{"formula": "bare α-Al₂O₃ (0001) substrate", "case": "surface Al atom (bonded to H and 3 O; 0.6 Å above the adsorbate-free surface's top heavy atom) beside reacted AlHMe2 (split into CH3Al (on O), H (on Al) and CH3 (on Al)), surface coverage 0.73 nm⁻²", "xc": "r2SCAN ΔSCF on r2SCAN+rVV10 geometries", "remark": "its lab check passed, but had no case like this; other products may be lower", "Al 2p3/2 binding energy shift relative to the substrate peak [eV]": -0.87, "Al 2p3/2 core-level shift excluding final-state screening, relative to the same line of the substrate [eV]": -1.20, "final-state contribution to the Al 2p3/2 core-level shift relative to the substrate peak [eV]": 0.33}